First-principles data

the reaction (CH3)2NNH2* → N(CH3)2* + NH2* on Mo(110) precovered with 1.1 PhMe per nm², 1.75 nm² cell by RPBE//rev-vdW-DF2 (remark: the clean surface's cell may differ in width) => transition-state energy relative to that on the clean surface, both referenced to the gas phase 0.24 eV
gaseous IrMeCl2, name: dichloro(methyl)iridium by binary-encounter-Bethe (BEB) theory on G0W0 levels//ωB97X-D3(BJ) (remark: not checked against measurements) => 70 eV total electron ionisation (EI) cross-section 16.6 Å², 100 eV total electron ionisation (EI) cross-section 16.0 Å², 200 eV total electron ionisation (EI) cross-section 12.5 Å², 500 eV total electron ionisation (EI) cross-section 7.29 Å², 1000 eV total electron ionisation (EI) cross-section 4.40 Å²
reaction Al(N(CH3)2)(Cp)* → Al(N(CH3)2)* + (Cp)* on Al/Cu-terminated θ-CuAl2(101) by harmonic transition-state theory on r²SCAN+rVV10//rev-vdW-DF2 (remark: the same calculation in rev-vdW-DF2 missed its lab check on barriers) => base-10 logarithm of the forward reaction rate constant in s⁻¹ at 200 °C 7.6, base-10 logarithm of the forward reaction rate constant in s⁻¹ at 300 °C 8.4, base-10 logarithm of the forward reaction rate constant in s⁻¹ at 400 °C 9.0, 300 °C reverse rate constant per site at unit coverages, log10(k/s⁻¹) 9.7
zirconium mononitride (ZrN) in Fm-3m, #225, Cr in an interstitial position by optB86b-vdW on r²SCAN geometries (remark: not checked against measurements) => solution energy of Cr relative to bulk Cr 7.35 eV